Within DFT (LDA), a bilayer of GaSe-type GaInS2 (S-Ga-In-S from the bottom) on SnSe2 midway between AbC AbbA and AbC BccB stacking (sites lettered from the bottom, anions in capitals, strained to a common lattice) (remark: not checked against measurements) is found to have an energy relative to AbC AbbA stacking of 21.45 meV per unit cell, a spacing of the atomic planes bounding the van der Waals gap of 3.052 angstrom and an electrostatic potential difference (vacuum above minus vacuum below) of -276.1 mV.